DFT results

Task: estimate the DFT (r2SCAN) result for ZrVTc2 (Fm-3m).
Answer: bulk modulus K 208 GPa

Task: estimate the DFT (r2SCAN) result for the (1 0 0) facet of Y2Rh2Si (Immm) (remark: on (100), C next to Y, H to Rh and Y).
Answer: DFT-r2SCAN reaction barrier for CH4 dissociation starting from the free molecule and clean surface 0.781 eV, r2SCAN E_act for CH4_ads dissociation 0.89 eV, E_TS for CH4 dissociation in r2SCAN 0.78 eV and dissociative chemisorption energy of CH4 with fragments on neighbouring sites at the r²SCAN level -0.16 eV

Q: What does DFT (r2SCAN) give for the (1 2 1) facet of Sr2NiNbO6 (I4/m)?
A: The ionization energy is 5.2 eV.

Task: estimate the r2SCAN0 result for SrZnZr7O16 (P1).
Answer: electronic contribution to the dielectric constant 4.02, wavenumber of the lowest optical phonon at the Γ point 91 cm^-1 and highest zone-centre phonon wavenumber with the longitudinal-optical (LO) correction 838 cm^-1

Task: estimate the DFT (r2SCAN) result for TiMoN2 (P6_3/mmc).
Answer: mass density 7.33 g/cc, E_compound − E_competing phases 202 meV per atom, crystal binding energy relative to isolated atoms 6.01 eV per atom and DOS at the Fermi level 0.69 per eV per atom

In the lab, MnNi3 (Pm-3m) shows an ordered moment of 3.18 μB (Cu3Au type, ordered, for Mn, 298 K, neutron diffraction) and a saturation magnetisation of 1.11 T (Cu3Au type, ordered, annealed near 400 C, low temperature, approximate).
Task: estimate the r2SCAN+rVV10 result for L12 MnNi3 (Pm-3m).
Answer: maximum local magnetic moment 3.51 μ_B, μ_0M_s 1.46 T, abs((N_↑ − N_↓)/(N_↑ + N_↓)) at E_F 29 % and energy advantage of parallel spin alignment over the best alternative arrangement 93 meV per magnetic atom

Task: estimate the DFT (r2SCAN) result for the (1 0 1) facet of Sr5Cu2O8 (I4/mmm) (remark: on (101), nearest to Cu and O).
Answer: r2SCAN E_act for H2_ads dissociation 0.80 eV, DFT-r2SCAN reaction barrier for H2 dissociation starting from the free molecule and clean surface 0.694 eV and E_TS for H2 dissociation in r2SCAN 0.69 eV

Task: estimate the G₀W₀@r2SCAN (with r2SCAN's spin-orbit coupling added) result for HgIn4P4S (R3m).
Answer: theoretical smallest direct gap from G0W0 with spin-orbit coupling 1.15 eV and theoretical energy of the minimum direct gap above E_g in G₀W₀ with SO coupling 0.00 eV

Q: What does DFT (r2SCAN) give for the (0001) surface of Ti3Cr2Ge3 (P63/mcm) (remark: on (0001), next to Cr and Ti)?
A: The dissociative chemisorption energy of H2 with fragments on neighbouring sites at the r²SCAN level is -1.59 eV.

Q: What does DFT (r2SCAN) give for Mg7Au2In (C2/m)?
A: The mass density is 5.60 g/cc, the E_compound − E_competing phases is 31 meV per atom, the crystal binding energy relative to isolated atoms is 2.46 eV per atom and the DOS at the Fermi level is 0.30 per eV per atom.

Q: What does r2SCAN+rVV10 give for Pb2AsTe4 (C2/m)?
A: The bulk modulus K is 36 GPa.

Task: estimate the HSE06 with spin-orbit coupling where it matters, at 300 K result for wurtzite-stannite Cu2CdGeS4 (Pmn2_1).
Answer: density of states effective mass of holes calculated with the HSE06 hybrid functional 1.07 mₑ